Computed values

r2SCAN+rVV10 gives (Sc, Ta)-codoped t-HfO₂ (P42/nmc) with dopants on 12.5% and 12.5% of cation sites, respectively (fully relaxed, single Hf₂₄Sc₄Ta₄O₆₄ SQS) (remark: not checked against measurements; the tetragonal cell is distorted, and is tetragonal only on average) a Hill bulk modulus of 189 GPa and a Hill shear modulus of 61 GPa.

LAK on r2SCAN geometries gives a Ga atom (bonded to 5 O; 3.79 Å from the defect) at an O vacancy holding one H (charge -1; as H on metal; the missing O was bonded to 2 In and 1 Ga; nearest metals In at 1.7 Å, In at 1.8 Å, In at 2.1 Å, In at 3.0 Å and In at 3.6 Å) in amorphous In-Ga-Zn-O (In:Ga:Zn = 4:1:1) (remark: such values missed their lab check; a learned potential made the glass; it may ionize in a larger cell; metals trap two of the electrons, and in HSE06 such forms are almost never as stable as charge +1) a quadrupole coupling C_Q of ⁷¹Ga of -6.6 MHz.